ordered Hf0.5Zr0.5O2 in P-1, triclinic, Cu substitutional on Zr (Cu_Zr), ordered phase of the alloy; r2SCAN with HSE06 band edges (remark: a further charge may be stable; this method missed its lab check); lowest stable charge -3 e
3R-molybdenum disulfide, Al substitutional on Mo (Al_Mo); DD-RSH-CAM (remark: a charge may not be stable; this method missed its lab check); lowest stable charge -3 e
dysprosium oxide (Dy2O3) in Ia-3, cubic, Ti substitutional on Dy (Ti_Dy), substitutional site 8a, coordination number 6 with O ligands, mean bond length at the site 2.28 Å; HSE06 hybrid DFT (remark: a charge may not be stable; this method missed its lab check); lowest stable charge -1 e
zinc-blende GeSi in F-43m, Ni on Ge's site; r2SCAN with HSE06 band edges (remark: a further charge may be stable; a charge may not be stable; this method missed its lab check); lowest stable charge -2 e